Calculated properties

We ran r²SCAN+rVV10 on the reaction P-O + H2S → P-SH + H-O of one molecule with one P-O bond in phosphosilicate glass with one P to eight Si (modelled as Si32P4O74) (at one 1.58 Å bond picked for a low transition state, with the attacked P bonded to 4 O, and the leaving O to 1 P and 1 Si at an angle of 143° to the bond, with the molecule beside it, before it reacts) (remark: the glass is a bond-switching model) and found that its Bader charge on the attacked P atom is 3.76 e, its Bader charge on the leaving O atom is -1.61 e, its q_Bader(S of the molecule) is 0.08 e and its net Bader charge on the transferring H is -0.02 e.